Simulation summary

At the PET-OMat-S (machine-learned potential) level, Al7GaN4P4 (Pm) shows a cell volume per atom of 15 Å3/atom.
At the DFT-PBE level, W5Nb (Cmmm) shows a cell volume per atom of 16 Å3/atom.